{"compound": "bare Ru(0001) versus methylated amorphous SiO2 (a model of SiOCH), with 2.8 Si-CH3 and 1.4 OH per nm²", "system": "initial uptake of (2,4-dimethylpentadienyl)(ethylcyclopentadienyl)ruthenium after the inhibitor bis(dimethylamino)dimethylsilane (100 Pa; a full layer wherever it stays), precursor at 10 Pa", "method": "transition-state theory on r²SCAN+rVV10 (no better than guessing on published processes)", "remark": "this method missed its lab check on sticking probabilities; first steps on ideal surfaces, not a film's selectivity; one patch of a glass that a learned potential made; the slab may have a lower form; this approach missed its lab check on selectivity; uptake on Ru(0001) may be too high; uptake on SiOCH is rough", "log10 of the uptake rate ratio of Ru(0001) to SiOCH at 150 °C": 14.6, "log10 of the uptake rate ratio of Ru(0001) to SiOCH at 250 °C": 10.8, "log10 of the uptake rate ratio of Ru(0001) to SiOCH at 350 °C": 8.8}